formula & system & functional & remark & NQCC C_Q for ¹⁷O [MHz] \\
\hline
low-density amorphous structure of InGaZnO$_{4}$ at 5.24 grams per cubic centimetre & O atom (bonded to 1 In and 2 Ga; 3.58 Å from the defect) at an O vacancy (charge 0; the missing O was bonded to 2 Ga and 1 Zn; nearest metals Ga at 1.7 Å, Ga at 1.8 Å, Zn at 1.9 Å, Zn at 2.9 Å and Zn at 3.6 Å) & LAK on r2SCAN geometries & such values missed their lab check; a learned potential made the glass & 5.83 \\